First-principles data

Experiment gives Fe3O4 (Fd-3m) a formation enthalpy of -1118.4 kJ/mol, or -1.6559 eV/atom (magnetite, 298.15 K). PBEsol predicts that ferroferric oxide in Fd3̄m (remark: doubtful: the run may have ended in a false, metastable or unconverged electronic or spin state) has an E_f of -1.21 eV per atom.
r²SCAN+D3(BJ) gives Al₄Te₃S in Cm an E_f of -0.54 eV per atom.
MS1 gives TiP-type zirconium monoarsenide (starting from the P63/mmc structure) an E_f of -1.22 eV per atom.
MACE-MPA-0+D3(BJ) (machine-learned potential) predicts that ScLuGe₂O₇ in C2 has an E_f of -2.83 eV per atom.
vdW-DF-C09 gives TiVS4 in P2/m (remark: doubtful) an E_f of -1.39 eV per atom.
LDA predicts that AgCdSeF in P4/nmm (remark: doubtful: it includes the strain energy of another functional's geometry) has an E_f of -0.89 eV per atom.
TM gives RhSbSe in P2₁3 an E_f of -0.59 eV per atom.
MS1 gives AgLi₃Sr₃BaAs₄ in Cm (remark: doubtful: it includes the strain energy of another functional's geometry) an E_f of -1.02 eV per atom.
PET-MAD-S 1.6 (machine-learned potential) gives Ge₃C in P6₃mc an E_f of 0.56 eV per atom.
r2SCAN gives TaAu in P4/nmm (2 + 2 superlattice) an E_f of -0.08 eV per atom.
HSE06 predicts that Ag₈Cr in I4/mmm has an E_f of 0.04 eV per atom.
PET-OMAD-S (machine-learned potential) gives HfRuIrIn in F-43m an E_f of -0.58 eV per atom.